Computed values

## CoMg in Pm-3m
hybrid DFT (HSE06) results
density of states N(E) averaged over approximately E_F ± 0.2 eV: 0.338 states/eV per atom
spin polarization near E_F: -20.33 %
largest atomic spin magnetic moment: 1.962 μB

## Mo3W2Ru in P4/mmm, tetragonal
DFT-PBEsol results
density of states N(E) averaged over approximately E_F ± 0.2 eV: 0.958 states/eV per atom
shear modulus (VRH average): 115.9 GPa
Young's modulus (Voigt–Reuss–Hill average): 307.6 GPa
elastic modulus C11: 447.3 GPa
elastic modulus C12: 225.4 GPa
elastic modulus C13: 224.2 GPa